Simulation summary

rock-salt InN in Fm-3m, -0.8% biaxial strain in the (001) plane by DFT-PBEsol -> lowest optical phonon frequency at Γ (imaginary shown as negative) 244.1 cm⁻¹
Ru7Si2O12 in C2/c, constrained to the Fe7Si2O12 lattice by DFT-r2SCAN (remark: doubtful: the cells may be in different spin or electronic states, so their differences needn't come from the stated change) -> lowest optical phonon frequency at Γ (imaginary shown as negative) -77.62 cm⁻¹
AlCu3Co in I4mm by EAM (force field) -> lowest optical phonon frequency at Γ (imaginary shown as negative) 128.1 cm⁻¹
cubic CsSnCl3 in Pm-3m by MACE-MPA-0 (machine-learned potential) -> lowest optical phonon frequency at Γ (imaginary shown as negative) -58.36 cm⁻¹
Ni4CoRu3 in P4/mmm by PET-OMat-S (machine-learned potential) -> lowest optical phonon frequency at Γ (imaginary shown as negative) 79.48 cm⁻¹
ZnHg5Se5Te in Pmm2 by SevenNet-l3i5 (machine-learned potential) -> lowest optical phonon frequency at Γ (imaginary shown as negative) 19.42 cm⁻¹
GaGeSb in P-3m1 by PET-MAD-S 1.6 (machine-learned potential) -> lowest optical phonon frequency at Γ (imaginary shown as negative) 43.54 cm⁻¹
SnOsVLi in F-43m by optB88-vdW -> lowest optical phonon frequency at Γ (imaginary shown as negative) 166.5 cm⁻¹
ordered Sn0.5Si0.5O2 in F-43m by rigid-ion Morse (force field) -> lowest optical phonon frequency at Γ (imaginary shown as negative) 76.63 cm⁻¹
C8H8BrNO2 in P21, under 2 GPa pressure by rVV10 -> lowest optical phonon frequency at Γ (imaginary shown as negative) 35.75 cm⁻¹
C50H60N4S2 in P-1, at 2 GPa by r²SCAN+D3(BJ) -> lowest optical phonon frequency at Γ (imaginary shown as negative) 37.59 cm⁻¹
Ni2PtRuGe2 in P4mm by SevenNet-0 (machine-learned potential) -> lowest optical phonon frequency at Γ (imaginary shown as negative) 24.86 cm⁻¹
Mg3Pd2Y in P6/mmm by MACE-MPA-0 (machine-learned potential) -> lowest optical phonon frequency at Γ (imaginary shown as negative) 57.53 cm⁻¹
WZnSe4 in P2/c by PET-OMAD-S (machine-learned potential) -> lowest optical phonon frequency at Γ (imaginary shown as negative) 38.42 cm⁻¹
Fe3In in Fm-3m by SevenNet-l3i5 (machine-learned potential) -> lowest optical phonon frequency at Γ (imaginary shown as negative) 125.2 cm⁻¹
Mg2Pt2Si3 in C2/m by PET-OMat-S (machine-learned potential) -> lowest optical phonon frequency at Γ (imaginary shown as negative) 73.77 cm⁻¹
AlCu4Ni2 in R3m by DFT-PBEsol -> lowest optical phonon frequency at Γ (imaginary shown as negative) 59.06 cm⁻¹
Hg3Ir2Sc3 in P-62m by MACE-MPA-0 (machine-learned potential) -> lowest optical phonon frequency at Γ (imaginary shown as negative) 48.01 cm⁻¹
ordered TaSi0.5Ge1.5 in C2 by PET-OMAD-S (machine-learned potential) -> lowest optical phonon frequency at Γ (imaginary shown as negative) 111.4 cm⁻¹
NaInGeS4 in I-4 by MACE-MPA-0+D3(BJ) (machine-learned potential) -> lowest optical phonon frequency at Γ (imaginary shown as negative) 70.56 cm⁻¹
MnCoZrSi2 in I-4m2 by MACE-MPA-0 (machine-learned potential) -> lowest optical phonon frequency at Γ (imaginary shown as negative) 144.9 cm⁻¹
Ni2Mg2Si3 in C2/m by MACE-MPA-0 (machine-learned potential) -> lowest optical phonon frequency at Γ (imaginary shown as negative) 127.7 cm⁻¹
C12H14Ru in P212121, under 3 GPa pressure by r²SCAN+D3(BJ) -> lowest optical phonon frequency at Γ (imaginary shown as negative) 47.93 cm⁻¹
beta-InSe, +2% biaxial strain parallel to (0001), zero out-of-plane strain by SevenNet-l3i5+D3(BJ) (machine-learned potential) -> lowest optical phonon frequency at Γ (imaginary shown as negative) 15.54 cm⁻¹
2H-TaLiSe2 in P63/mmc by SevenNet-0 (machine-learned potential) -> lowest optical phonon frequency at Γ (imaginary shown as negative) 24.29 cm⁻¹
AlPt2Ti in Fm-3m by PET-OMAD-S (machine-learned potential) -> lowest optical phonon frequency at Γ (imaginary shown as negative) -29.76 cm⁻¹
C2H2N2S in Pnma, at 4 GPa by r²SCAN+D3(BJ) -> lowest optical phonon frequency at Γ (imaginary shown as negative) 28.03 cm⁻¹
C14H8ClNO2 in P212121, under 3 GPa pressure by MACE-MPA-0+D3(BJ) (machine-learned potential) (remark: doubtful: it relaxed to a cell whose proportions differ from the given one's by over 8%) -> lowest optical phonon frequency at Γ (imaginary shown as negative) 21.01 cm⁻¹
AgZrGe2 in P4/nmm by PET-MAD-S 1.6 (machine-learned potential) -> lowest optical phonon frequency at Γ (imaginary shown as negative) 52.96 cm⁻¹
LiRbSe in P4/nmm, +1.2% [100] uniaxial strain by PET-OMat-S+D3(BJ) (machine-learned potential) -> lowest optical phonon frequency at Γ (imaginary shown as negative) 70.49 cm⁻¹
Cr5Au3 in P4/mmm by DFT-r2SCAN (remark: doubtful: it relaxed to a cell whose proportions differ from the given one's by over 8%) -> lowest optical phonon frequency at Γ (imaginary shown as negative) 61.64 cm⁻¹
MoZr3CN3 in P4/mmm by DFT-PBEsol -> lowest optical phonon frequency at Γ (imaginary shown as negative) 50.71 cm⁻¹